First-principles data

When Zr4Co2AsP (Pm) is calculated with r2SCAN, the logarithmic volume derivative of the magnetic moment is 5.11 and the bulk modulus under hydrostatic loading is 142 GPa.